Simulation summary

- zinc-blende indium monophosphide, In(P) center, net spin 2 μB at charge 0 and 1 μB at charge -1: HISS (remark: this method missed its lab check) transition level above valence band (0/-1) 1.15 eV, transition level below conduction band (0/-1) 0.58 eV
- anatase titanium(IV) oxide in I41/amd, Ni(Ti) center, net spin 1 μB at charge -1 and 2 μB at charge -2: DFT (r2SCAN) (remark: the carrier changes its orbital on the way; such barriers missed their lab check, and real ones can be far lower) classical capture barrier from the configuration-coordinate curves (electron capture at charge -1) 0.02 eV, Marcus capture barrier (electron capture at charge -1) 0.02 eV
- a-InGaZnO (In:Ga:Zn = 1:3:6), O atom (bonded to 2 Ga and 1 Zn; 3.17 Å from the defect) at an O vacancy (charge +2; the missing O was bonded to 1 Ga and 3 Zn; nearest metals Zn at 2.0 Å, Zn at 2.1 Å, Zn at 2.1 Å, Ga at 2.5 Å and Zn at 3.2 Å): HSE06 on r2SCAN geometries (remark: such values missed their lab check; a learned potential made the glass) quadrupole coupling C_Q of ¹⁷O 5.39 MHz
- O monovacancy close to the am-SiO2/beta-Ga2O3(-201) heterointerface, 2.9 Å into the β-Ga2O3 from interface 1, at a site bonded to 4 Ga: hybrid DFT (HSE06) (remark: one site in one model) net spin moment (charge state 0) 0.00 μB, shortest distance across the vacancy, Ga-Ga (charge state 0) 2.56 Å
- amorphous In-Zn mixed oxide with a molar In-to-Zn ratio of 1:1, In atom (neighbours O at 2.13, 2.19, 2.20, 2.23 and 2.26 Å; H at 1.95 Å; nearest metal Zn at 3.07 Å; 1.95 Å from the defect) at an O vacancy holding one H (charge -1; as H on metal; the missing O was bonded to 3 In; nearest metals In at 2.1 Å, In at 2.2 Å, In at 2.3 Å, Zn at 3.1 Å and Zn at 3.2 Å): LAK on r2SCAN geometries (remark: such values missed their lab check, which had only other elements; a learned potential made the glass; it may ionize in a larger cell; metals trap two of the electrons, and in HSE06 such forms are almost never as stable as charge +1) quadrupole coupling C_Q of ¹¹⁵In -132 MHz, field-gradient asymmetry η 0.62
- AlN in F-43m, in shear on (111) along [-1-12], other stresses relaxed: DFT (r2SCAN) (remark: past the first instability in r2SCAN) true shear stress (at 42% shear strain) 34.7 GPa
- gas-phase protolysis NbH3Cp2 + HI → NbH3CpI + CpH: PBE0-D3(BJ)//ωB97X-D3(BJ) (remark: the same calculation in ωB97M-V missed its lab check on activation energies; one step's saddle wasn't found in DFT) transition-state enthalpy at 298 K (relative to the separated reactants, singlet path, step 2 of 2) 124.7 kJ/mol
- shorted metal-ferroelectric-metal structure of Pca2_1 Hf0.5Zr0.5O2(001) with Ti-terminated TiN(111) as top and bottom electrodes, 8 cation planes thick, ordered alloy, rock-salt TiN strained to fit the film, abrupt single-domain model, polarization counted from cubic fluorite, with 1/6 O removed for each outermost cation at its top interface: PBEsol on r2SCAN+rVV10 geometries (remark: not checked against measurements; a band edge is near the Fermi level in r2SCAN+rVV10, so carriers may spill into the film; electrons in the film probably pin an interface's barrier) difference between the polarities in the two interfaces' mean electron barrier (polarized up minus down) -0.04 eV
- the reaction AlH(CH3)2* → AlH(CH3)* + CH3* on Al-terminated NiAl(100): rev-vdW-DF2 (remark: this method puts whole depositions too far uphill) reaction energy (each species adsorbed separately) -0.66 eV
- diamond cubic Si in Fd-3m, Zn on Si's site next to interstitial Ni, charge -1, spin 1/2, about Cs symmetry, nucleus: Zn with 4 Si at 2.31 to 2.52 Å and 1 Ni at 2.38 Å, part of the defect, 2.38 Å from the atom with the most spin: DD-PBE0 on HSE06 geometries (remark: the isotropic part lacks core polarization) isotropic ⁶⁷Zn hyperfine coupling a -3.96 MHz, axial ⁶⁷Zn hyperfine coupling b (A∥ = a + 2b) 6.85 MHz
- α-cristobalite SiO2(101) with 4.9 NH2 per nm², gain peak (mostly the symmetric N-H stretch of weakly hydrogen-bonded NH2 bonded to Hf and Si) in the infrared difference spectrum (after less before, reacting groups only, field normal to the surface, 20 cm-1 line width) of the step N-H* + HfCl4 → N-HfCl3* + HCl, 1.6 nm² cell: r2SCAN+rVV10 (remark: not checked against measurements; one of several forms of this termination; the product may have lower forms) infrared intensity gained (per cell, as that of one line of the same height) 1.1 km/mol
- anation of [Rh(H2O)6]³⁺ by NO3⁻ in aqueous medium to yield [Rh(NO3)(H2O)5]²⁺ and H2O, ligand, in any protonation state: nitrate: ωB97M-V/C-PCM//B3LYP-D4 with no outer waters (remark: the same calculation in ωB97M-V/SMD missed its lab check) log10 of the binding constant at 25 °C 12.2
- reaction MoH2(Cp)* → MoH2* + (Cp)* on Si-terminated Mo5Si3(110): optB88-vdW//rev-vdW-DF2 (remark: the same calculation in rev-vdW-DF2 missed its lab check; the saddle has no imaginary mode on a rigid slab; the barrier may be far too high, as the path may not begin at the reactant's lowest pose) activation barrier from the adsorbed reactant 2.38 eV
- AlGa3P4 in P-43m, Ge(P) center, an ordered alloy: hybrid DFT (HSE06) (remark: not checked against measurements) transition level above valence band (+1/0) 0.16 eV, transition level below conduction band (+1/0) 2.12 eV, transition level above valence band (0/-1) 0.48 eV, transition level below conduction band (0/-1) 1.81 eV
- surface reaction CNH(a) → CN(a) + H(a) on the Si termination of HfSi(210) (unit cell axes b < c < a): r2SCAN+rVV10//rev-vdW-DF2 (remark: the same calculation in rev-vdW-DF2 missed its lab check) activation barrier from the adsorbed reactant 1.00 eV
- Ta (elemental tantalum) in Im-3m, complex of a tantalum vacancy and vanadium at a substitutional site, in the lowest form on its migration path: DFT-PBEsol local moment on the solute 0.0 μB, change in the total moment from the defect 0.0 μB
- a-InGaZnO (In:Ga:Zn = 2:3:1), O atom (bonded to 1 In and 2 Ga; 3.94 Å from the defect) at an O vacancy (charge 0; the missing O was bonded to 2 In, 1 Ga and 1 Zn; nearest metals Zn at 1.4 Å, In at 1.8 Å, In at 2.3 Å, Ga at 2.7 Å and Ga at 3.8 Å): LAK on r2SCAN geometries (remark: such values missed their lab check; a learned potential made the glass) quadrupole coupling C_Q of ¹⁷O 4.92 MHz
- substitutional Hf on the Ti site in amorphous TiSi, mean over sites: RPBE on r2SCAN geometries (remark: not checked against measurements; a learned potential made the glass) substitution energy (against bulk Hf and bulk Ti) 0.05 eV
- hexagonal lanthanum sesquioxide in P-3m1, F(O)-Al(La), charge 0, spin 1/2, on the O site with 6 La at a mean 2.73 Å, about C1 symmetry, nucleus: La with 7 O at 2.33 to 2.74 Å, 3.86 Å from the atom with the most spin: DD-PBE0 on HSE06 geometries (remark: the cell is far too small for this state; the isotropic part lacks core polarization) isotropic ¹³⁹La hyperfine coupling a 22.3 MHz, axial ¹³⁹La hyperfine coupling b (A∥ = a + 2b) -0.35 MHz
- cubic zinc telluride, Gd(Zn) center, with the pure elements as reservoirs: hybrid DFT (HSE06) (remark: the guest's 4f shell is frozen; not checked against measurements) formation energy with Fermi level in mid gap -0.45 eV, most stable charge with Fermi level in mid gap 1 e, formation energy with Fermi level at valence band top (charge +1) -1.61 eV, formation energy with Fermi level at valence band top (charge 0) 0.30 eV, formation energy with Fermi level at valence band top (charge -1) 2.53 eV
- zinc-blende gallium monoarsenide in F-43m, Os(Ga) center, in its lowest form at each charge: DFT (r2SCAN) lowest principal value of the elastic dipole (positive if it expands the crystal) (charge 0) -2.9 eV, middle principal value of the elastic dipole (positive if it expands the crystal) (charge 0) -2.6 eV, highest principal value of the elastic dipole (positive if it expands the crystal) (charge 0) 2.9 eV
- NiSi2 in Fm-3m, La migration by the vacancy mechanism, on Si's site, paired with a vacancy of Si: DFT (r2SCAN) Bader charge of La (in the lowest state) 1.38 e, magnetic moment of La (in the lowest state) 0 μB, relaxation volume (in the lowest state) 8.2 Å³, shortest La-Ni distance (in the lowest state) 2.43 Å, shortest La-Si distance (in the lowest state) 3.08 Å
- one Se atom on a free-standing h-BN sheet, one layer thick, with a Stone–Wales bond-rotation defect, the relaxed defect's two sides differ, and one is called the upper, where it lands from above: r2SCAN+rVV10 (remark: bonds of the sheet break open; the atom heals the defect) height above the sheet's mid-plane 2.16 Å, Bader charge of Se -0.72 e, magnetic moment in the PAW sphere of Se 0.00 μB, shortest distance from the guest Se to the sheet's B 1.99 Å, largest displacement of an atom of the sheet 1.74 Å, net spin moment 0.00 μB
- bare Ir(111), C atom (bonded to N and 3 C) of intact adsorbed tBuNH2, coverage 0.98 per nm²: r2SCAN+rVV10 bond length C-N 1.51 Å, shortest bond length C-C 1.52 Å, longest bond length C-C 1.53 Å, height above the adsorbate-free surface's top heavy atom 3.4 Å